binary-encounter-Bethe (BEB) theory on Hartree-Fock orbitals with an ωB97M-V threshold run on gaseous ZrH(NHMe)3, name: hydridotris(methylamido)zirconium (remark: not checked against measurements) finished: total EI cross section (10 eV) = 0.485 Å², total EI cross section (12 eV) = 1.68 Å², total EI cross section (15 eV) = 3.75 Å²
binary-encounter-Bethe (BEB) theory on G0W0 levels//ωB97X-D3(BJ) run on gaseous WO2(OMe), name: methoxodioxotungsten (remark: not checked against measurements) finished: total EI cross section (10 eV) = 0.0476 Å², total EI cross section (12 eV) = 0.269 Å², total EI cross section (15 eV) = 1.45 Å², total EI cross section (20 eV) = 3.99 Å², total EI cross section (30 eV) = 7.75 Å², total EI cross section (50 eV) = 11.2 Å²
binary-encounter-Bethe (BEB) theory on Hartree-Fock orbitals with an ωB97M-V threshold run on gaseous Sb(tBu)Cl2, name: (tert-butyl)dichloroantimony (remark: not checked against measurements) finished: total EI cross section (10 eV) = 0.210 Å², total EI cross section (12 eV) = 0.677 Å², total EI cross section (15 eV) = 2.68 Å², total EI cross section (20 eV) = 7.46 Å², total EI cross section (30 eV) = 14.2 Å², total EI cross section (50 eV) = 19.6 Å²
binary-encounter-Bethe (BEB) theory on G0W0 levels//ωB97X-D3(BJ) run on gaseous W(iPr)Cl5, name: pentachloro(isopropyl)tungsten (remark: not checked against measurements) finished: total EI cross section (10 eV) = 0.0216 Å², total EI cross section (12 eV) = 0.853 Å², total EI cross section (15 eV) = 4.63 Å², total EI cross section (20 eV) = 12.4 Å², total EI cross section (30 eV) = 22.6 Å², total EI cross section (50 eV) = 30.3 Å²
binary-encounter-Bethe (BEB) theory on G0W0 levels//ωB97X-D3(BJ) run on gaseous RhH(PF3)2, name: hydridobis(trifluorophosphine)rhodium (remark: not checked against measurements) finished: total EI cross section (10 eV) = 0.317 Å², total EI cross section (12 eV) = 1.10 Å², total EI cross section (15 eV) = 2.45 Å², total EI cross section (20 eV) = 5.34 Å², total EI cross section (30 eV) = 10.9 Å², total EI cross section (50 eV) = 16.3 Å²
binary-encounter-Bethe (BEB) theory on G0W0 levels//ωB97X-D3(BJ) run on gaseous GeH2(NMe2)2, name: bis(dimethylamino)germane (remark: not checked against measurements) finished: total EI cross section (10 eV) = 0.513 Å², total EI cross section (12 eV) = 1.21 Å², total EI cross section (15 eV) = 3.30 Å², total EI cross section (20 eV) = 8.16 Å², total EI cross section (30 eV) = 15.2 Å², total EI cross section (50 eV) = 20.6 Å²
binary-encounter-Bethe (BEB) theory on G0W0 levels//ωB97X-D3(BJ) run on gaseous SiBr2, name: dibromosilylene (remark: not checked against measurements) finished: total EI cross section (10 eV) = 0.0545 Å², total EI cross section (12 eV) = 0.786 Å², total EI cross section (15 eV) = 3.02 Å², total EI cross section (20 eV) = 6.24 Å², total EI cross section (30 eV) = 9.94 Å², total EI cross section (50 eV) = 12.1 Å²
binary-encounter-Bethe (BEB) theory on G0W0 levels//ωB97X-D3(BJ) run on gaseous Al(OiPr), name: isopropoxoaluminium (remark: not checked against measurements) finished: total EI cross section (10 eV) = 0.365 Å², total EI cross section (12 eV) = 1.18 Å², total EI cross section (15 eV) = 2.76 Å², total EI cross section (20 eV) = 5.90 Å², total EI cross section (30 eV) = 10.1 Å², total EI cross section (50 eV) = 13.4 Å²
binary-encounter-Bethe (BEB) theory on G0W0 levels//ωB97X-D3(BJ) run on gaseous SnH3(SMe), name: trihydrido(methanethiolato)tin (remark: not checked against measurements) finished: total EI cross section (10 eV) = 0.194 Å², total EI cross section (12 eV) = 0.872 Å², total EI cross section (15 eV) = 2.79 Å², total EI cross section (20 eV) = 6.02 Å², total EI cross section (30 eV) = 10.1 Å², total EI cross section (50 eV) = 12.6 Å²
binary-encounter-Bethe (BEB) theory on G0W0 levels//ωB97X-D3(BJ) run on gaseous CMe, name: methylcarbon (remark: not checked against measurements) finished: total EI cross section (10 eV) = 0.0921 Å², total EI cross section (12 eV) = 0.347 Å², total EI cross section (15 eV) = 0.849 Å², total EI cross section (20 eV) = 1.95 Å², total EI cross section (30 eV) = 3.64 Å², total EI cross section (50 eV) = 5.00 Å²
binary-encounter-Bethe (BEB) theory on G0W0 levels//ωB97X-D3(BJ) run on gaseous GaMe2Ph, name: dimethyl(phenyl)gallium (remark: not checked against measurements) finished: total EI cross section (10 eV) = 0.371 Å², total EI cross section (12 eV) = 1.58 Å², total EI cross section (15 eV) = 4.22 Å², total EI cross section (20 eV) = 9.59 Å², total EI cross section (30 eV) = 17.1 Å², total EI cross section (50 eV) = 23.0 Å²
binary-encounter-Bethe (BEB) theory on G0W0 levels//ωB97X-D3(BJ) run on gaseous TeCl(OEt), name: chloro(ethoxo)tellurium (remark: not checked against measurements) finished: total EI cross section (10 eV) = 0.456 Å², total EI cross section (12 eV) = 1.12 Å², total EI cross section (15 eV) = 3.08 Å², total EI cross section (20 eV) = 6.71 Å², total EI cross section (30 eV) = 11.7 Å², total EI cross section (50 eV) = 15.5 Å²
binary-encounter-Bethe (BEB) theory on G0W0 levels//ωB97X-D3(BJ) run on gaseous Mn(CF3)(CO)4, name: tetracarbonyl(trifluoromethyl)manganese (remark: not checked against measurements) finished: total EI cross section (10 eV) = 0.164 Å², total EI cross section (12 eV) = 0.622 Å², total EI cross section (15 eV) = 1.33 Å², total EI cross section (20 eV) = 4.22 Å², total EI cross section (30 eV) = 10.5 Å², total EI cross section (50 eV) = 17.0 Å²
binary-encounter-Bethe (BEB) theory on G0W0 levels//ωB97X-D3(BJ) run on gaseous CoH(CO)4, name: tetracarbonylhydridocobalt (remark: not checked against measurements) finished: total EI cross section (10 eV) = 0.167 Å², total EI cross section (12 eV) = 0.590 Å², total EI cross section (15 eV) = 1.32 Å², total EI cross section (20 eV) = 3.73 Å², total EI cross section (30 eV) = 8.55 Å², total EI cross section (50 eV) = 13.3 Å²
binary-encounter-Bethe (BEB) theory on G0W0 levels//ωB97X-D3(BJ) run on gaseous AlMe2Et, name: ethyldimethylaluminium (remark: not checked against measurements) finished: total EI cross section (10 eV) = 0.0626 Å², total EI cross section (12 eV) = 0.648 Å², total EI cross section (15 eV) = 2.45 Å², total EI cross section (20 eV) = 6.46 Å², total EI cross section (30 eV) = 11.8 Å², total EI cross section (50 eV) = 15.7 Å²
binary-encounter-Bethe (BEB) theory on G0W0 levels//ωB97X-D3(BJ) run on gaseous InH3(SMe2), name: (dimethyl sulfide)trihydridoindium (remark: not checked against measurements) finished: total EI cross section (10 eV) = 0.0644 Å², total EI cross section (12 eV) = 1.13 Å², total EI cross section (15 eV) = 2.98 Å², total EI cross section (20 eV) = 6.54 Å², total EI cross section (30 eV) = 11.5 Å², total EI cross section (50 eV) = 15.3 Å²
binary-encounter-Bethe (BEB) theory on G0W0 levels//ωB97X-D3(BJ) run on gaseous InH3(NH3), name: amminetrihydridoindium (remark: not checked against measurements) finished: total EI cross section (10 eV) = 0.0733 Å², total EI cross section (12 eV) = 0.834 Å², total EI cross section (15 eV) = 2.10 Å², total EI cross section (20 eV) = 3.99 Å², total EI cross section (30 eV) = 6.64 Å², total EI cross section (50 eV) = 8.79 Å²
binary-encounter-Bethe (BEB) theory on G0W0 levels//ωB97X-D3(BJ) run on gaseous Hf(iPr)(OMe)3, name: isopropyltrimethoxohafnium (remark: not checked against measurements) finished: total EI cross section (10 eV) = 0.337 Å², total EI cross section (12 eV) = 1.47 Å², total EI cross section (15 eV) = 4.28 Å², total EI cross section (20 eV) = 10.7 Å², total EI cross section (30 eV) = 19.7 Å², total EI cross section (50 eV) = 27.2 Å²
binary-encounter-Bethe (BEB) theory on G0W0 levels//ωB97X-D3(BJ) run on gaseous MoCl(CO)3, name: tricarbonylchloromolybdenum (remark: not checked against measurements) finished: total EI cross section (10 eV) = 0.334 Å², total EI cross section (12 eV) = 1.07 Å², total EI cross section (15 eV) = 2.76 Å², total EI cross section (20 eV) = 6.25 Å², total EI cross section (30 eV) = 11.7 Å², total EI cross section (50 eV) = 16.3 Å²
binary-encounter-Bethe (BEB) theory on G0W0 levels//ωB97X-D3(BJ) run on gaseous CoBr(CO), name: bromo(carbonyl)cobalt (remark: not checked against measurements) finished: total EI cross section (10 eV) = 0.148 Å², total EI cross section (12 eV) = 0.878 Å², total EI cross section (15 eV) = 2.21 Å², total EI cross section (20 eV) = 4.17 Å², total EI cross section (30 eV) = 7.19 Å², total EI cross section (50 eV) = 9.86 Å²